Computed values

## Ag2BaSe2SiTe2 (space group C2, #5)
r2SCAN+rVV10 results
principal EFG component Vzz at the Te site: 37.9 ×10²¹ V/m²
asymmetry parameter η of the Te EFG tensor: 0.78
principal EFG component Vzz at the Se site: 23.9 ×10²¹ V/m²
asymmetry parameter η of the Se EFG tensor: 0.68

## LiSeF5 (space group Cc)
r2SCAN results
principal EFG component Vzz at the Li site: 0.04 ×10²¹ V/m²
asymmetry parameter η of the Li EFG tensor: 0.85
absolute value of the nuclear quadrupole coupling constant of lithium: 0.039 MHz
highest nuclear quadrupole resonance frequency of lithium: 0.022 MHz
principal EFG component Vzz at the Se site: -24.7 ×10²¹ V/m²
asymmetry parameter η of the Se EFG tensor: 0.08

## C12H17N3O2S (space group Pc)
r2SCAN+rVV10 results
principal EFG component Vzz at the S site: 21.4 ×10²¹ V/m²
asymmetry parameter η of the S EFG tensor: 0.43
absolute value of the nuclear quadrupole coupling constant of sulfur: 35.9 MHz
highest nuclear quadrupole resonance frequency of sulfur: 18.5 MHz

## As2GaKO7 (space group P-1, #2)
r2SCAN results
principal EFG component Vzz at the Ga site: 2.76 ×10²¹ V/m²
asymmetry parameter η of the Ga EFG tensor: 0.20
absolute value of the nuclear quadrupole coupling constant of gallium: 11.4 MHz
highest nuclear quadrupole resonance frequency of gallium: 5.73 MHz

## BiF6KMg (space group P-31c, #163)
r2SCAN results
principal EFG component Vzz at the F site: 4.37 ×10²¹ V/m²
asymmetry parameter η of the F EFG tensor: 0.63

## Fr2O3Os (space group P6_3/mmc, #194)
r2SCAN+rVV10 results
principal EFG component Vzz at the O site: 3.38 ×10²¹ V/m²
asymmetry parameter η of the O EFG tensor: 0.78
absolute value of the nuclear quadrupole coupling constant of oxygen: 2.09 MHz
highest nuclear quadrupole resonance frequency of oxygen: 0.574 MHz

## C12H12N4O8P2Zn2 (space group P21/c)
r2SCAN+rVV10 results
principal EFG component Vzz at the Zn site: 1.27 ×10²¹ V/m²
asymmetry parameter η of the Zn EFG tensor: 0.71
absolute value of the nuclear quadrupole coupling constant of zinc: 3.74 MHz
highest nuclear quadrupole resonance frequency of zinc: 1.04 MHz
principal EFG component Vzz at the P site: 3.11 ×10²¹ V/m²
asymmetry parameter η of the P EFG tensor: 0.29

## F4La2Se (space group P4_2/mnm, #136)
r2SCAN results
principal EFG component Vzz at the La site: 6.35 ×10²¹ V/m²
asymmetry parameter η of the La EFG tensor: 0.87
absolute value of the nuclear quadrupole coupling constant of lanthanum: 31.6 MHz
highest nuclear quadrupole resonance frequency of lanthanum: 6.22 MHz
principal EFG component Vzz at the Se site: 3.95 ×10²¹ V/m²
asymmetry parameter η of the Se EFG tensor: 0.05

## CsMnO8P2 (space group C2/m, #12)
r2SCAN+U results
principal EFG component Vzz at the Cs site: -5.18 ×10²¹ V/m²
asymmetry parameter η of the Cs EFG tensor: 0.81
absolute value of the nuclear quadrupole coupling constant of cesium: 0.429 MHz
highest nuclear quadrupole resonance frequency of cesium: 0.086 MHz
principal EFG component Vzz at the Mn site: 1.65 ×10²¹ V/m²
asymmetry parameter η of the Mn EFG tensor: 0.99

## F6HgNaRh (space group P-31c, #163)
r2SCAN results
principal EFG component Vzz at the Na site: 0.53 ×10²¹ V/m²
asymmetry parameter η of the Na EFG tensor: 0.00
absolute value of the nuclear quadrupole coupling constant of sodium: 1.33 MHz
highest nuclear quadrupole resonance frequency of sodium: 0.666 MHz
principal EFG component Vzz at the Rh site: -1.25 ×10²¹ V/m²
asymmetry parameter η of the Rh EFG tensor: 0.00

## Fe2La2NSi2 (space group C2/m, #12)
r2SCAN results
principal EFG component Vzz at the Si site: 3.18 ×10²¹ V/m²
asymmetry parameter η of the Si EFG tensor: 0.48
principal EFG component Vzz at the N site: -1.13 ×10²¹ V/m²
asymmetry parameter η of the N EFG tensor: 0.43
absolute value of the nuclear quadrupole coupling constant of nitrogen: 0.560 MHz
highest nuclear quadrupole resonance frequency of nitrogen: 0.480 MHz

## Ba4Cu3O6Se (space group Im-3m)
r2SCAN results
principal EFG component Vzz at the Ba site: 21.6 ×10²¹ V/m²
asymmetry parameter η of the Ba EFG tensor: 0.00
absolute value of the nuclear quadrupole coupling constant of barium: 123 MHz
highest nuclear quadrupole resonance frequency of barium: 61.5 MHz
principal EFG component Vzz at the Cu site: -0.67 ×10²¹ V/m²
asymmetry parameter η of the Cu EFG tensor: 0.00

## ruthenium monoboride (RuB) (space group I4_1md, #109)
r2SCAN results
principal EFG component Vzz at the Ru site: -3.65 ×10²¹ V/m²
asymmetry parameter η of the Ru EFG tensor: 0.91
absolute value of the nuclear quadrupole coupling constant of ruthenium: 40.5 MHz
highest nuclear quadrupole resonance frequency of ruthenium: 10.9 MHz
principal EFG component Vzz at the B site: -0.33 ×10²¹ V/m²
asymmetry parameter η of the B EFG tensor: 0.40

## C2H2F3NO (space group P2_12_12_1, #19)
r2SCAN+rVV10 results
principal EFG component Vzz at the O site: -14.9 ×10²¹ V/m²
asymmetry parameter η of the O EFG tensor: 0.17
absolute value of the nuclear quadrupole coupling constant of oxygen: 9.20 MHz
highest nuclear quadrupole resonance frequency of oxygen: 2.75 MHz
principal EFG component Vzz at the N site: -8.16 ×10²¹ V/m²
asymmetry parameter η of the N EFG tensor: 0.50

## Ni2P4Sr3Zn2 (space group P-3m1, #164)
r2SCAN results
principal EFG component Vzz at the Zn site: 2.65 ×10²¹ V/m²
asymmetry parameter η of the Zn EFG tensor: 0.00
absolute value of the nuclear quadrupole coupling constant of zinc: 7.83 MHz
highest nuclear quadrupole resonance frequency of zinc: 2.35 MHz

## BrCl3Cs2Sr (space group Immm, #71)
r2SCAN+rVV10 results
principal EFG component Vzz at the Cs site: -4.52 ×10²¹ V/m²
asymmetry parameter η of the Cs EFG tensor: 0.15
absolute value of the nuclear quadrupole coupling constant of cesium: 0.375 MHz
highest nuclear quadrupole resonance frequency of cesium: 0.080 MHz
principal EFG component Vzz at the Sr site: 2.33 ×10²¹ V/m²
asymmetry parameter η of the Sr EFG tensor: 0.60

## Co3CrNi4 (space group I4/mmm, #139)
r2SCAN results
principal EFG component Vzz at the Cr site: 2.49 ×10²¹ V/m²
asymmetry parameter η of the Cr EFG tensor: 0.00
absolute value of the nuclear quadrupole coupling constant of chromium: 9.04 MHz
highest nuclear quadrupole resonance frequency of chromium: 4.52 MHz
principal EFG component Vzz at the Ni site: 1.23 ×10²¹ V/m²
asymmetry parameter η of the Ni EFG tensor: 0.63

## iron diboride (FeB2) (space group Pmmn, #59)
r2SCAN results
principal EFG component Vzz at the Fe site: 1.55 ×10²¹ V/m²
asymmetry parameter η of the Fe EFG tensor: 0.65
principal EFG component Vzz at the B site: -0.63 ×10²¹ V/m²
asymmetry parameter η of the B EFG tensor: 0.22
absolute value of the nuclear quadrupole coupling constant of boron: 0.623 MHz
highest nuclear quadrupole resonance frequency of boron: 0.314 MHz

## Mn2SbSe6Tl2 (space group C2/m, #12)
r2SCAN+rVV10 results
principal EFG component Vzz at the Sb site: -1.16 ×10²¹ V/m²
asymmetry parameter η of the Sb EFG tensor: 0.35
absolute value of the nuclear quadrupole coupling constant of antimony: 15.2 MHz
highest nuclear quadrupole resonance frequency of antimony: 4.47 MHz

## CoO5RaYb2 (space group Immm, #71)
r2SCAN+U results
principal EFG component Vzz at the Ra site: -28.0 ×10²¹ V/m²
asymmetry parameter η of the Ra EFG tensor: 0.27
principal EFG component Vzz at the Co site: 12.9 ×10²¹ V/m²
asymmetry parameter η of the Co EFG tensor: 0.24
absolute value of the nuclear quadrupole coupling constant of cobalt: 131 MHz
highest nuclear quadrupole resonance frequency of cobalt: 27.8 MHz

## K2Hf2S5 (space group C2/c)
r2SCAN+rVV10 results
principal EFG component Vzz at the K site: -1.23 ×10²¹ V/m²
asymmetry parameter η of the K EFG tensor: 0.61
absolute value of the nuclear quadrupole coupling constant of potassium: 1.80 MHz
highest nuclear quadrupole resonance frequency of potassium: 0.951 MHz
principal EFG component Vzz at the Hf site: 17.2 ×10²¹ V/m²
asymmetry parameter η of the Hf EFG tensor: 0.36

## Br6KLaSr (space group P-31c, #163)
r2SCAN+rVV10 results
principal EFG component Vzz at the K site: 0.44 ×10²¹ V/m²
asymmetry parameter η of the K EFG tensor: 0.00
absolute value of the nuclear quadrupole coupling constant of potassium: 0.642 MHz
highest nuclear quadrupole resonance frequency of potassium: 0.321 MHz
principal EFG component Vzz at the Sr site: 1.27 ×10²¹ V/m²
asymmetry parameter η of the Sr EFG tensor: 0.00

## AgZr2 (space group Cmcm, #63)
r2SCAN results
principal EFG component Vzz at the Ag site: 2.61 ×10²¹ V/m²
asymmetry parameter η of the Ag EFG tensor: 0.58

## Ca3ScTe6Y2 (space group C2/m, #12)
r2SCAN+rVV10 results
principal EFG component Vzz at the Y site: -0.50 ×10²¹ V/m²
asymmetry parameter η of the Y EFG tensor: 0.01
principal EFG component Vzz at the Sc site: -0.41 ×10²¹ V/m²
asymmetry parameter η of the Sc EFG tensor: 0.19
absolute value of the nuclear quadrupole coupling constant of scandium: 2.20 MHz
highest nuclear quadrupole resonance frequency of scandium: 0.470 MHz

## O8RbRu2Sr (space group C2/m, #12)
r2SCAN results
principal EFG component Vzz at the Rb site: -6.87 ×10²¹ V/m²
asymmetry parameter η of the Rb EFG tensor: 0.24
absolute value of the nuclear quadrupole coupling constant of rubidium: 22.2 MHz
highest nuclear quadrupole resonance frequency of rubidium: 11.2 MHz
principal EFG component Vzz at the Sr site: -8.00 ×10²¹ V/m²
asymmetry parameter η of the Sr EFG tensor: 0.03

## Ac2Ni2In (space group Cmmm)
r2SCAN results
principal EFG component Vzz at the Ac site: -8.57 ×10²¹ V/m²
asymmetry parameter η of the Ac EFG tensor: 0.51
principal EFG component Vzz at the Ni site: 4.61 ×10²¹ V/m²
asymmetry parameter η of the Ni EFG tensor: 0.01
absolute value of the nuclear quadrupole coupling constant of nickel: 18.1 MHz
highest nuclear quadrupole resonance frequency of nickel: 9.03 MHz

## CdLaRbSe3 (space group Cmcm, #63)
r2SCAN+rVV10 results
principal EFG component Vzz at the Rb site: 0.46 ×10²¹ V/m²
asymmetry parameter η of the Rb EFG tensor: 0.80
absolute value of the nuclear quadrupole coupling constant of rubidium: 1.50 MHz
highest nuclear quadrupole resonance frequency of rubidium: 0.826 MHz
principal EFG component Vzz at the La site: 5.66 ×10²¹ V/m²
asymmetry parameter η of the La EFG tensor: 0.72

## CaLa3Se8Y3 (space group R-3m, #166)
r2SCAN+rVV10 results
principal EFG component Vzz at the Ca site: 0.18 ×10²¹ V/m²
asymmetry parameter η of the Ca EFG tensor: 0.00
absolute value of the nuclear quadrupole coupling constant of calcium: 0.177 MHz
highest nuclear quadrupole resonance frequency of calcium: 0.038 MHz
principal EFG component Vzz at the La site: -1.70 ×10²¹ V/m²
asymmetry parameter η of the La EFG tensor: 0.76

## GaO12Rb2Si4Y (space group C2/c, #15)
r2SCAN results
principal EFG component Vzz at the Y site: 12.6 ×10²¹ V/m²
asymmetry parameter η of the Y EFG tensor: 0.51
principal EFG component Vzz at the Ga site: 2.90 ×10²¹ V/m²
asymmetry parameter η of the Ga EFG tensor: 0.38
absolute value of the nuclear quadrupole coupling constant of gallium: 12.0 MHz
highest nuclear quadrupole resonance frequency of gallium: 6.13 MHz

## KSeF5 (space group Pnma)
r2SCAN results
principal EFG component Vzz at the K site: -0.62 ×10²¹ V/m²
asymmetry parameter η of the K EFG tensor: 0.85
absolute value of the nuclear quadrupole coupling constant of potassium: 0.899 MHz
highest nuclear quadrupole resonance frequency of potassium: 0.501 MHz
principal EFG component Vzz at the Se site: -20.2 ×10²¹ V/m²
asymmetry parameter η of the Se EFG tensor: 0.02

## Br2Cl4In2Ti (space group C2/m, #12)
r2SCAN+U+rVV10 results
principal EFG component Vzz at the Cl site: 6.35 ×10²¹ V/m²
asymmetry parameter η of the Cl EFG tensor: 0.17
absolute value of the nuclear quadrupole coupling constant of chlorine: 12.5 MHz
highest nuclear quadrupole resonance frequency of chlorine: 6.30 MHz

## Mn3Ni12Zr (space group P4/mmm, #123)
r2SCAN results
principal EFG component Vzz at the Zr site: -0.09 ×10²¹ V/m²
asymmetry parameter η of the Zr EFG tensor: 0.00
absolute value of the nuclear quadrupole coupling constant of zirconium: 0.386 MHz
highest nuclear quadrupole resonance frequency of zirconium: 0.116 MHz